DFT results

Formula & Space group & Theory & Remark & Result \\
\hline
CSe2 & Pbcn & SCAN+rVV10 & doubtful & mean electron effective mass 1.34 electron masses \\
ZrRuFeSi & F-43m & HSE06 & - & calculated band gap 1.66 eV \\
Sn5Pb4Si3 & P3m1 & WC & - & density of states within about 0.4 eV of the Fermi level 0.242 states/eV per atom \\
Ba4Bi3LiO12 & Im-3m & DD-r2SCANH & - & calculated smallest direct gap 2.541 eV; median energy of the optical transitions 9.243 eV \\